Within transition-state theory on r²SCAN+rVV10, one NH3 molecule in SiO2 in a low-density amorphous state (remark: not checked against measurements; the glass is a bond-switching model; uncertain by an order of magnitude or more; a real film may be far more permeable; in some cells the top is approximate, as no saddle converged, or what the saddle joins is unconfirmed, or a lower path may be missing, or one of the path's saddles is unconfirmed, so the barrier may be too low) is found to have a log10 of the permeability in mol/(m s Pa) (dilute gas, 200 °C, median over 5 cells) of -13.6, a log10 of the permeability in mol/(m s Pa) (dilute gas, 400 °C, median over 5 cells) of -13.8 and a log10 of the permeability in mol/(m s Pa) (dilute gas, 900 °C, median over 5 cells) of -13.8.